DFT results

## triclinic CaBiO(PO$_4$) (P-1)
DFT (r2SCAN) results
vibrational free energy (50 K): 76 meV/atom
vibrational free energy (100 K): 74 meV/atom
vibrational free energy (200 K): 64 meV/atom
vibrational free energy (298 K): 46 meV/atom
vibrational free energy (600 K): -42 meV/atom
vibrational free energy (1000 K): -213 meV/atom

## tetragonal Yb$_2$AlSi$_2$ (P4/mbm)
DFT (r2SCAN) results
vibrational free energy (50 K): 35 meV/atom
vibrational free energy (100 K): 31 meV/atom
vibrational free energy (200 K): 14 meV/atom
vibrational free energy (298 K): -14 meV/atom
vibrational free energy (600 K): -142 meV/atom
vibrational free energy (1000 K): -371 meV/atom

## Tb₆OsI₁₀ (P-1)
r2SCAN+rVV10 results
vibrational free energy (50 K): 15 meV/atom
vibrational free energy (100 K): 6 meV/atom
vibrational free energy (200 K): -28 meV/atom
vibrational free energy (298 K): -73 meV/atom
vibrational free energy (600 K): -257 meV/atom
vibrational free energy (1000 K): -560 meV/atom

## Ga2AlTe3 (C2/m)
r2SCAN+rVV10 results
vibrational free energy (50 K): 27 meV/atom
vibrational free energy (100 K): 21 meV/atom
vibrational free energy (200 K): -3 meV/atom
vibrational free energy (298 K): -38 meV/atom
vibrational free energy (600 K): -189 meV/atom
vibrational free energy (1000 K): -449 meV/atom